DFT results

DFT (r2SCAN) predicts that Mg1 O24 Pt3 S6 (R3) has a mean Bader basin volume V_Bader of Mg of 4.9 Å3, a mean Bader basin volume V_Bader of Pt of 14.0 Å3, a mean Bader basin volume V_Bader of S of 3.6 Å3 and a mean Bader basin volume V_Bader of O of 14.7 Å3. DFT (r2SCAN) predicts that Ag5 La6 Ru1 (Cmmm) has a n(Ag 4d) per atom summed over filled states of 9.7 and an occupied Ag 4d band center relative to the Fermi level of -5.09 eV.